## Hf5CN4 (I4/mmm, no. 139), neutral vacancy on the Hf sublattice (next to 4 C and 2 N), 50-atom supercell
DFT (r2SCAN) results
mean density of states in a window of roughly ±0.4 eV centred on EF: 0.233 states/eV per atom

## YNi3AlB (P6/mmm, no. 191)
optPBE-vdW results
mean density of states in a window of roughly ±0.4 eV centred on EF: 0.615 states/eV per atom